Calculated properties

tetragonal (P42/nmc) phase of ZrO2 with cation-site Al on 12.5% of cation sites and anion-site F on 6.25% of anion sites, stress-free, one quasi-random Zr28Al4O60F4 cell; r2SCAN+rVV10 (remark: the tetragonal cell is distorted, and is tetragonal only on average); mass density: 5.765 g/cm³; effective polar phonon frequency: 238 cm^-1
*SiFI → *SiF + *I on CoSi2(111) (Si-terminated); r2SCAN+rVV10//rev-vdW-DF2 (remark: not checked against measurements); reaction energy for separately adsorbed reactants and products: -0.62 eV
MoS2 + O⁺ + 2e⁻ channel in the electron ionization of gas-phase MoOS2; CCSD(T)//ωB97X-D3(BJ) (remark: not checked against measurements; some of this molecule's thresholds have a large triples correction); minimum energy thermochemically required for the reaction at 0 K: 19.48 eV
Mo (space group Im-3m), Br trapped at a vacancy, vacancies in equilibrium, under 1 bar each of HBr and H2, if no compound forms; RPBE on rescaled r2SCAN geometries (remark: not checked against measurements); log₁₀ solubility of Br (Br/host atomic ratio) at 100 °C: -58.4; log₁₀ solubility of Br (Br/host atomic ratio) at 400 °C: -34.3; log₁₀ solubility of Br (Br/host atomic ratio) at 800 °C: -23.0
electron-impact cracking of C2F3 gas to CF2⁺ + CF + 2e⁻, parent molecule: trifluorovinyl radical; B2GP-PLYP-D3(BJ)//ωB97X-D3(BJ) (remark: not checked against measurements); minimum energy thermochemically required for the reaction at 0 K: 14.05 eV
Al3Y (space group P63/mmc), off-center C on Al's site; r2SCAN + defect scattering theory (remark: not checked against measurements; another form has nearly the same energy); average residual resistivity per at.% over crystal directions, dilute limit: 34.7 μΩ cm per at.%; specific residual resistivity along the a axis (dilute limit): 42.1 μΩ cm per at.%; Δρ0,c per at.% in the dilute limit: 19.9 μΩ cm per at.%
cerium-doped ZrO2, antipolar orthorhombic phase (Pbca), dopant concentration 6.25% of cation sites, clamped to the polar phase's (001) plane at 0% biaxial strain, in its own lowest orientation, one quasi-random Zr30Ce2O64 cell; r2SCAN+rVV10 (remark: not checked against measurements); energy relative to the polar o-phase (Pca2_1) film: -8.8 meV per formula unit
an isolated pair of neutral Li and As atoms, lowest electronic state found, relative to the separate atoms; scalar-relativistic Hartree-Fock (remark: not checked against measurements); interatomic potential at 0.35 Å: 576.0 eV; interatomic potential at 0.4 Å: 422.2 eV; interatomic potential at 0.45 Å: 317.5 eV; interatomic potential at 0.5 Å: 241.0 eV; interatomic potential at 0.6 Å: 140.0 eV; interatomic potential at 0.7 Å: 83.56 eV
cuprite (cuprous oxide), Fe in an interstitial position (Fe_{i}); HSE (remark: a lower state may be missing; a further charge may be stable; this method missed its lab check); lowest thermodynamically stable charge state: 0.00 e
the reaction RuH2(PF3)4(g) + SiH3CH3(g) → RuSi(s) + 4 PF3(g) + 2 H2(g) + CH4(g); ωB97M-V with measured sublimation enthalpies and rev-vdW-DF2's formation energy of the solid (remark: this method missed its lab check); ΔH(298 K) of reaction: 0.38 eV
Si(110) with all other surface sites terminated by H, reaction SiH2CH3* + H* → SiH2* + CH4(g) (elimination from an adsorbed fragment; the group's CH3 leaves with the other site's H) at two bonded surface atoms (Si-SiH2CH3 and Si-H), 1.25 nm² cell; r2SCAN+rVV10 (remark: other bonds change too; the path's product lies well above the lowest); zero-point correction to the reaction energy (to the separated products): -0.01 eV
beta-Si3N4 (space group P63/m), Se on N's site, on the N site with 3 Si neighbours at a mean 1.74 Å, net spin 0 μB at charge -1 and 1 μB at charge -2, in a metastable form at charge -1; r²SCAN (remark: it has rearranged away from the named sites; one charge is never the lowest (negative U)); ΔQ in the one-dimensional configuration coordinate diagram (-1/-2): 4.36 amu^½ Å; maximum displacement of any atom between the q = -1 and q = -2 geometries: 0.41 Å